Crystal	Symmetry	System	Functional	Remark	ω_max(Γ) [cm⁻¹]
Ca₂BiBr	R-3m	uniaxial strain ∥ [0001]: +2%, transverse dimensions constant	PBEsol	without LO-TO splitting	194
YPd₂ZnGa₂	P-3m1	-	PBEsol	without LO-TO splitting	216
MnNi₅	Cmmm	-	MACE-MPA-0 (machine-learned potential)	without LO-TO splitting	251
BaCrNiAs₂	I-4m2	under biaxial strain of +3.6% in the (100) plane, other dimensions fixed	r2SCAN	doubtful; without LO-TO splitting	264
ZnAlPSe	R3m	-	PET-OMat-S (machine-learned potential)	without LO-TO splitting	420
Sb₆S₃Se₂Te₄	Cm	under an applied pressure of 1.5 GPa	PET-OMat-S+D3(BJ) (machine-learned potential)	without LO-TO splitting	251
WV₂Si₆	C222	-	r2SCAN	without LO-TO splitting	453
wurtzite magnesium telluride	-	ε_biax = +0.75% in the (0001) plane	r2SCAN	without LO-TO splitting	263